Calculated properties

With AM05, we obtain for N6 Ti2 Y3 Zr1 (C2/m, no. 12) (remark: doubtful: it includes the strain energy of another functional's geometry) a ΔH_mix relative to YTiN₂ (R3̄m) and YZrN₂ (R3̄m) of 14.85 meV per atom.